Q: What does PBEsol give for a neutral missing gallium atom (V$_{\mathrm{Ga}}$) (site 1 of 2) in ordered In$_{0.25}$Ga$_{0.5}$Al$_{0.25}$P [No. 8] (32-atom cell)?
A: The mean outward shift of the defect site's first shell of neighbours is -0.193 Å and the largest shift of a host atom is 0.685 Å.

Q: What does PBE give for a neutral missing cobalt atom (V$_{\mathrm{Co}}$) in Fe$_3$Co$_2$Ni [No. 65] (24-atom cell)?
A: The mean outward shift of the defect site's first shell of neighbours is -0.038 Å and the largest shift of a host atom is 0.156 Å.

Q: What does r2SCAN give for a neutral Li vacancy (site 2 of 2) in Li3PS4 [I-42m] (32-atom cell)?
A: The mean outward shift of the defect site's first shell of neighbours is -0.115 Å and the largest shift of a host atom is 0.153 Å.

Task: estimate the PBEsol result for a neutral indium-on-gallium antisite defect (In$_{\mathrm{Ga}}$) in ordered In$_{0.75}$Ga$_{0.25}$P [No. 215] (32-atom cell).
Answer: mean outward shift of the defect site's first shell of neighbours 0.145 Å and largest shift of a host atom 0.145 Å

Q: What does r²SCAN+D3(BJ) give for a neutral missing tellurium atom (V$_{\mathrm{Te}}$) in TaMoS$_3$Te [No. 156] (24-atom cell)?
A: The mean outward shift of the defect site's first shell of neighbours is -0.055 Å and the largest shift of a host atom is 0.067 Å.

Task: estimate the PBE result for a neutral missing hafnium atom (V$_{\mathrm{Hf}}$) in ordered Hf$_{0.5}$Zr$_{0.5}$O$_2$ [No. 50] (24-atom cell).
Answer: mean outward shift of the defect site's first shell of neighbours 0.077 Å and largest shift of a host atom 0.363 Å

Task: estimate the r²SCAN+D3(BJ) result for a neutral Sb vacancy (site 2 of 4) in Sb4Se3Te3 [P1] (30-atom cell).
Answer: mean outward shift of the defect site's first shell of neighbours -0.043 Å and largest shift of a host atom 0.324 Å

Q: What does PBEsol give for a neutral niobium-on-tantalum antisite defect (Nb$_{\mathrm{Ta}}$) (next to 12 Co, 1 Nb and 3 Ti) in TiTa$_2$NbCo$_8$ [No. 156] (36-atom cell)?
A: The mean outward shift of the defect site's first shell of neighbours is 0.002 Å and the largest shift of a host atom is 0.015 Å.

Q: What does PBE give for a neutral missing oxygen atom (V$_{\mathrm{O}}$) (4-fold site) in Ba$_2$PbSnO$_6$ [No. 12] (30-atom cell)?
A: The mean outward shift of the defect site's first shell of neighbours is 0.002 Å and the largest shift of a host atom is 0.648 Å.

Q: What does r2SCAN give for a neutral Te vacancy in rock-salt PbTe [Fm-3m] (32-atom cell)?
A: The mean outward shift of the defect site's first shell of neighbours is -0.148 Å and the largest shift of a host atom is 0.536 Å.

Task: estimate the PBEsol result for a neutral hafnium-on-zirconium antisite defect (Hf$_{\mathrm{Zr}}$) (site 3 of 3) in Hf$_2$Zr$_3$MoN$_6$ [No. 6] (24-atom cell).
Answer: mean outward shift of the defect site's first shell of neighbours -0.021 Å and largest shift of a host atom 0.022 Å

Q: What does r2SCAN give for a neutral missing silicon atom (V$_{\mathrm{Si}}$) in tantalum disilicide [No. 153] (27-atom cell)?
A: The mean outward shift of the defect site's first shell of neighbours is -0.031 Å and the largest shift of a host atom is 0.108 Å.

Q: What does PBE give for a neutral magnesium vacancy (V$_{\mathrm{Mg}}$) (site 2 of 2) in magnesium metal [No. 166] (27-atom cell)?
A: The mean outward shift of the defect site's first shell of neighbours is -0.026 Å and the largest shift of a host atom is 0.040 Å.

Q: What does PBEsol give for a neutral missing niobium atom (V$_{\mathrm{Nb}}$) in ordered Ta$_{0.5}$Nb$_{0.5}$C [No. 25] (32-atom cell)?
A: The mean outward shift of the defect site's first shell of neighbours is 0.187 Å and the largest shift of a host atom is 0.214 Å.

Task: estimate the PBEsol result for a neutral missing antimony atom (V$_{\mathrm{Sb}}$) in Al$_3$As$_2$Sb [No. 119] (30-atom cell).
Answer: mean outward shift of the defect site's first shell of neighbours -0.473 Å and largest shift of a host atom 0.572 Å

Task: estimate the r2SCAN result for a neutral Ge vacancy in GeSi4C [P3m1] (24-atom cell).
Answer: mean outward shift of the defect site's first shell of neighbours -0.278 Å and largest shift of a host atom 0.297 Å

Task: estimate the PBEsol result for a neutral missing aluminum atom (V$_{\mathrm{Al}}$) (site 1 of 2) in InGaAlN$_3$ [No. 156] (36-atom cell).
Answer: mean outward shift of the defect site's first shell of neighbours 0.364 Å and largest shift of a host atom 0.395 Å

Q: What does PBE give for a neutral missing oxygen atom (V$_{\mathrm{O}}$) in argutite (germania) (24-atom cell)?
A: The mean outward shift of the defect site's first shell of neighbours is -0.036 Å and the largest shift of a host atom is 0.105 Å.

Q: What does LDA give for a neutral silicon-on-germanium antisite defect (Si$_{\mathrm{Ge}}$) in ordered W$_{0.5}$Mo$_{0.5}$Ge$_{0.5}$Si$_{1.5}$ [No. 99] (24-atom cell)?
A: The mean outward shift of the defect site's first shell of neighbours is -0.020 Å and the largest shift of a host atom is 0.025 Å.

Q: What does PBE+D3(BJ) give for a neutral missing tungsten atom (V$_{\mathrm{W}}$) in NbWS$_2$Te$_2$ [No. 187] (24-atom cell)?
A: The mean outward shift of the defect site's first shell of neighbours is -0.102 Å and the largest shift of a host atom is 0.102 Å.

Q: What does PBE give for a neutral Ti vacancy (site 2 of 2) in Pb3ZrTi2O9 [P4mm] (30-atom cell) (remark: doubtful: the result may have an error that comes from the set-up or the analysis)?
A: The mean outward shift of the defect site's first shell of neighbours is 0.774 Å.

Task: estimate the PBEsol result for a neutral missing fluorine atom (V$_{\mathrm{F}}$) in perovskite potassium magnesium trifluoride (40-atom cell).
Answer: mean outward shift of the defect site's first shell of neighbours 0.007 Å and largest shift of a host atom 0.037 Å

Task: estimate the PBE result for a neutral Sn-on-Zn antisite in MgZnSn2O6 [R3] (40-atom cell).
Answer: mean outward shift of the defect site's first shell of neighbours 0.196 Å and largest shift of a host atom 0.214 Å

Q: What does PBE give for a neutral missing sodium atom (V$_{\mathrm{Na}}$) in cubic sodium antimonate [No. 227] (40-atom cell)?
A: The mean outward shift of the defect site's first shell of neighbours is 0.073 Å and the largest shift of a host atom is 0.132 Å.